Simulation summary

zinc-blende gallium arsenide [F4̄3m], tungsten at an interstitial site, charge +2, spin 1, about C3v symmetry, nucleus: W with 4 Ga at 2.56 to 2.69 Å and 6 As at 2.78 to 2.85 Å, part of the defect and with the most spin; HSE06 hybrid DFT (remark: transition-metal guests' couplings missed their lab check; much of the isotropic part may be the PAW potential's error; the PAW potential made test molecules' isotropic parts too large; the orbital term is left out, and may be large; the isotropic part lacks core polarization; in a test radical the isotropic part was over 25% off the all-electron value); ¹⁸³W isotropic hyperfine coupling constant: -68.2 MHz